DFT results

L1₁-ordered PtCu, neutral copper monovacancy; r²SCAN with the RPA's correction; RPA-corrected copper vacancy formation energy 1.23 eV
Cu1 Pd2 Zr1 (I4/mmm), neutral copper monovacancy; r²SCAN with the RPA's correction; RPA-corrected copper vacancy formation energy 1.43 eV